Computed values

compound  space group  case  functional  remark  result
ZnTi4  I4/mmm  Nb_Ti defect (next to 12 Ti), 1 out of 20  r2SCAN+rVV10+SOC  -  DOS within ~0.4 eV of E_F 1.137 states/eV per atom
FeNb3Zr2  R-3m  -  vdW-DF-C09  -  DOS within ~0.4 eV of E_F 0.950 states/eV per atom
CoPt5Ni4  P4/mmm  -  DFT-r2SCAN  -  DOS within ~0.4 eV of E_F 1.012 states/eV per atom; spin polarization near E_F -58.78 %; maximum atom-resolved spin moment 2.138 Bohr magnetons
Al7Cu2La2Ca  C2/m  -  r2SCAN+rVV10  -  DOS within ~0.4 eV of E_F 0.389 states/eV per atom
NiLaO3  R-3c  -  GAM  -  DOS within ~0.4 eV of E_F 0.473 states/eV per atom
Ga4Au3PdY2  P-4m2  V_Au⁰ defect (4-fold site), 30-atom simulation cell  DFT-r2SCAN  -  DOS within ~0.4 eV of E_F 0.416 states/eV per atom
Cu2Ni3Ca  P6/mmm  -  DFT-r2SCAN  -  DOS within ~0.4 eV of E_F 0.905 states/eV per atom
GaFe6V  P4/mmm  -  DFT-PBEsol  doubtful  DOS within ~0.4 eV of E_F 0.901 states/eV per atom; spin polarization near E_F -4.60 %; maximum atom-resolved spin moment 2.400 Bohr magnetons
BiAg5Te6  C2/m  Te_i⁰ defect, 36-atom simulation cell  HISS  -  DOS within ~0.4 eV of E_F 0.412 states/eV per atom
GaZnSc2  P4/mmm  Al_Ga defect, 1 out of 8  r2SCAN+SOC  -  DOS within ~0.4 eV of E_F 0.579 states/eV per atom
ordered TaWS0.5Se3.5  P3m1  Sb_Se defect (site 3 of 7), 1 out of 21  MS0  -  DOS within ~0.4 eV of E_F 0.491 states/eV per atom
Ag2ScSb  P4/mmm  Ta_Sc defect, 1 out of 8  DFT-PBEsol  -  DOS within ~0.4 eV of E_F 0.354 states/eV per atom